Task: estimate the RPBE result for a near-interface Si dangling-bond defect backed by one N and two C at nitrided SiO2 on 4H-SiC(11-20) (0.6 Å into the 4H-SiC from interface 2, total charge 0, reaction: Si• + H2 → Si-H + H) (remark: one path at one site in one model; the end was held apart, and is no minimum; the same calculation in HSE06 missed its lab check).
Answer: formation energy of the final state from the neutral dangling bond and gas-phase H2 1.34 eV